Within rev-vdW-DF2, ordered MoSe0.25Te1.75 (P3m1, trigonal) is found to have a cell parameter a of 3.505 angstrom and a c of 27.88 angstrom.

A (11-20) slab of Pb2SnS2Se (P3m1, trigonal) (8.5 Å thick film) was studied in PW91, where its E_vac − E_VBM equals 4.5 eV.

Within DFT-LDA, the (10-10) surface of hexagonal NiSe (P63/mmc) (9.5 Å film) is found to have an E_vac − EF of 5.2 eV.

Within DFT (PBEsol), a silver atom occupying a nickel lattice site in NiTi2 intermetallic (Fm-3m, cubic) (site fraction 1/8) (remark: doubtful) is found to have a total spin magnetic moment of the cell of 1.505 μB.